DFT results

## ordered KBr0.5Cl0.5 (P-6m2)
DFT (LDA) results
remark: doubtful: it includes the strain energy of another functional's geometry
energy relative to the composition-weighted average of KCl and KBr in their P63/mmc forms: 10.46 meV per atom